First-principles data

- Mg2CrF6 [P42/mnm]: HSE electronic part of the relative permittivity (εel) 2.08, n 1.44, optical birefringence 0.014, R (below Eg) 0.033, electronic polarizability volume 6.50 Å³ per formula unit
- rhombohedral Al4C3 [R-3m]: HSE electronic part of the relative permittivity (εel) 7.07, n 2.66, optical birefringence 0.182, R (below Eg) 0.206, electronic polarizability volume 12.8 Å³ per formula unit; vs measured: refractive index 2.7 (at 589 nm, single value)
- MgGeF6 [Fm-3m]: r²SCAN (remark: has imaginary modes) electronic part of the relative permittivity (εel) 1.88, n 1.37, optical birefringence 0.000, R (below Eg) 0.024, electronic polarizability volume 5.77 Å³ per formula unit, maximum polar-mode LO frequency ωLO 729 cm⁻¹
- ruthenium phosphide (RuP3) [P-1]: HSE electronic part of the relative permittivity (εel) 14.0, n 3.75, optical birefringence 0.172, R (below Eg) 0.335, electronic polarizability volume 11.9 Å³ per formula unit
- Sr2Cu2TeSeF2 [P4mm]: HSE electronic part of the relative permittivity (εel) 5.30, n 2.30, optical birefringence 0.362, R (below Eg) 0.156, electronic polarizability volume 21.8 Å³ per formula unit
- strontium zirconium oxide (SrZrO3) [Imma]: HSE electronic part of the relative permittivity (εel) 4.01, n 2.00, optical birefringence 0.016, R (below Eg) 0.112, electronic polarizability volume 8.33 Å³ per formula unit
- Sr2CaBN3 [P4/mmm]: r²SCAN electronic part of the relative permittivity (εel) 5.04, n 2.25, optical birefringence 0.450, R (below Eg) 0.147, electronic polarizability volume 15.9 Å³ per formula unit, maximum polar-mode LO frequency ωLO 1753 cm⁻¹
- Ca4Sb2Te [I-42d]: r²SCAN and r²SCAN+rVV10 electronic part of the relative permittivity (εel) 8.80, ionic part of the relative permittivity 8.18, n 2.97, optical birefringence 0.022, R (below Eg) 0.246, electronic polarizability volume 36.2 Å³ per formula unit
- strontium aluminum oxide (Sr2Al6O11) [Pnnm]: HSE electronic part of the relative permittivity (εel) 2.83, n 1.68, optical birefringence 0.007, R (below Eg) 0.065, electronic polarizability volume 20.3 Å³ per formula unit
- Li6Si2O7 [P-421m]: r²SCAN electronic part of the relative permittivity (εel) 2.56, ionic part of the relative permittivity 5.07, n 1.60, optical birefringence 0.007, R (below Eg) 0.053, electronic polarizability volume 11.7 Å³ per formula unit
- Ba(OH)Cl [Pnma]: r²SCAN electronic part of the relative permittivity (εel) 3.10, ionic part of the relative permittivity 9.01, n 1.76, optical birefringence 0.016, R (below Eg) 0.076, electronic polarizability volume 7.15 Å³ per formula unit
- Pb3O2I2 [Pnma]: HSE electronic part of the relative permittivity (εel) 5.64, n 2.37, optical birefringence 0.030, R (below Eg) 0.166, electronic polarizability volume 28.9 Å³ per formula unit